With HSE06, we obtain for Mg substituting for Ga paired with Zn substituting for Ga in GaP (charge -1, spin 1/2, about Cs symmetry, nucleus: P with 3 Ga at 2.33 to 2.35 Å and 1 Mg at 2.48 Å, 4.05 Å from the atom with the most spin) (remark: probably depends on the cell's size; the isotropic part lacks core polarization) a ³¹P isotropic hyperfine interaction a_iso of 26.2 MHz and a dipolar ³¹P hyperfine coupling T (A∥ = A_iso + 2T) of 21.5 MHz.